| formula | case | theory | remark | Cd 3d core-electron binding energy shift ΔCEBE referenced to defect-free bulk (initial-state model, mean of 2 atoms at a distance of 6.1 Å from the defect centre) [eV] | Cd 3d binding energy shift relative to defect-free bulk in the initial-state approximation (single atom 6.9 Å from the defect centre) [eV] |
|---|---|---|---|---|---|
| cadmium(II) telluride | silver on the cadmium site adjacent to indium on the cadmium site, defect charge of 0 | r2SCAN | such values missed their lab check, which had only other elements | -0.13 | -0.14 |